Simulation summary

We ran r²SCAN+rVV10 on a surface O atom (bonded to 3 Hf, and to Zr of the adsorbate; 1.4 Å below the adsorbate-free surface's top heavy atom) beside intact adsorbed ZrCl4 on hydroxylated monoclinic HfO2(-111), with 2.3 terminal OH and 2.3 bridging OH per nm² (coverage 0.76 per nm²) (remark: at best metastable, as a reacted form is lower; a bond of the surface opens) and found that its min. O-Hf bond distance is 2.22 Å, its distance from O to its farthest bonded Hf neighbor is 2.24 Å and its r(O_surf–Zr_ads) is 2.23 Å.
When N on O's site in amorphous In2O3 (at an O site originally bonded to In at 2.15 Å, In at 2.17 Å, In at 2.20 Å, In at 2.33 Å) is calculated with HISS (remark: a learned potential made the glass; not checked against measurements, and a related check on crystals missed; a single hole may be bound too weakly; one site in one model), the effective two-electron correlation energy (U_eff) is 0.36 eV.
When C on O's site next to Ge on Si's site in alpha-quartz SiO2 in P3221 (charge -1, spin 1/2, about C1 symmetry, nucleus: O with 2 Si at 1.60 to 1.65 Å, 2.81 Å from the atom with the most spin) is calculated with r²SCAN on HSE06 geometries (remark: in a test radical the isotropic part was over 25% off the all-electron value), the isotropic ¹⁷O HFCC is -9.03 MHz and the anisotropic part b of the ¹⁷O hyperfine interaction (A∥ = a_iso + 2b) is -5.63 MHz.
When an O vacancy near the interface of Si4O5N2 on Si(001) (0.8 Å into the amorphous Si4O5N2 from interface 1, total charge 0, reaction: among the atoms of Si-Si + H2, a step that breaks H-H and forms Si-H and Si-H) is calculated with r²SCAN + harmonic transition-state theory (remark: one path at one site in one model; a more direct path may be much lower; only H's modes are counted; no tunnelling; not checked against measurements), the forward H/D kinetic isotope effect at 125 °C is 2.3, the forward H/D kinetic isotope effect at 400 °C is 2.1, the k_r,H/k_r,D at 125 °C is 2.6 and the k_r,H/k_r,D at 400 °C is 1.9.
We ran LAK on r²SCAN geometries on an O atom (bonded to 1 In and 3 Zn; 3.54 Å from the defect) at an O vacancy (charge +2; the missing O was bonded to 3 In and 1 Zn; nearest metals In at 2.0 Å, In at 2.2 Å, In at 2.6 Å, Zn at 2.8 Å and Zn at 2.9 Å) in amorphous In-Zn oxide (In:Zn = 1:3) (remark: such values missed their lab check; a learned potential made the glass; includes a lasting rearrangement of the glass) and found that its electric quadrupole coupling constant C_Q of the O-17 nucleus is 2.44 MHz.
We ran r²SCAN on r²SCAN+rVV10 geometries on the reaction Si-CH3 + CH3OH → Si-OCH3 + CH4 of one molecule with one Si-CH3 bond in organosilicate glass (SiCOH) with two methyl groups to three Si (modelled as Si27C18O45H54) (at one 1.84 Å bond picked for a low transition state and for a low product, with the attacked Si bonded to 3 O and 1 C, and the leaving C to 3 H and 1 Si at angles of 109°, 112° and 112° to the bond) (remark: not checked against measurements; the glass is a bond-switching model) and found that its encounter complex energy relative to the infinitely separated molecule and glass is -0.30 eV.
When an O atom (bonded to 4 Zn; 3.31 Å from the defect) at an O vacancy (charge 0; the missing O was bonded to 1 Ga and 2 Zn; nearest metals Ga at 1.5 Å, Zn at 1.6 Å, Zn at 1.7 Å, Zn at 3.2 Å and Ga at 3.3 Å) in a-In–Ga–Zn–O with cation ratio In:Ga:Zn = 1:1:2 is calculated with HSE06 on r²SCAN geometries (remark: such values missed their lab check; a learned potential made the glass), the electric quadrupole coupling constant C_Q of the O-17 nucleus is -1.62 MHz.
When Al(CH₃)₃/Ni(111) is calculated with rev-vdW-DF2 (remark: this method missed its lab check; some starts fell apart, so it may be short-lived), the adsorption energy ΔE_ads (exothermic negative) is -1.50 eV and the reaction energy of formation from solid aluminum, gaseous CH₄ and gaseous H₂ is 0.51 eV.
We ran r²SCAN+rVV10 on the (21-30) 180° domain wall in wurtzite CdSe (an IDB* with a kink every 2½ cells, whose step moves those kinks, at -3% biaxial strain across the polar axis) (remark: this method missed its lab check) and found that its domain-wall expansion (wall-normal) is 14 pm.
We ran ωB97M-V//r²SCAN+rVV10 on the etch step (*Si)GeH3 + HF(g) → *SiH + GeH3F(g) (HF breaking the last Ge-Si back bond) on Si(111) with one H on each top Si atom (1.15 nm² cell) (remark: not checked against measurements) and found that its adsorption energy of the reactant in the initial state, negative when bound is -0.13 eV, its reaction energy from the separated reactants to the separated products is -0.02 eV, its reaction energy from the separated reactants to the adsorbed products, before desorption is -0.16 eV and its reaction energy of the product desorption step is 0.14 eV.
We ran r²SCAN+rVV10 on a Si atom (in C3H9Si; bonded to 3 C, and to O of the surface) of the adsorbed product of the step O-H* + SiMe3(NMe2) → O-SiMe3* + HNMe2 on GaN(0001) surface with 3/4 of the topmost Ga atoms terminated by OH and the remaining 1/4 by H₂O (coverage 0.95 per nm²) (remark: the slab has an unscreened polarization field; the surface is metastable, as it has a lower form; the product may have lower forms) and found that its min. Si-C bond distance is 1.86 Å, its distance from Si to its farthest bonded C neighbor is 1.88 Å, its Si–O(surf) bond length is 1.64 Å and its height z (z = 0 at the top heavy atom of the adsorbate-free surface) is 1.7 Å.
We ran ωB97M-V//ωB97X-D3(BJ) on the gas-phase dissociation ZrF4(NCMe) → ZrF3(NCMe) + F (NCMe: acetonitrile) (remark: not checked against measurements) and found that its D_0 is 6.74 eV.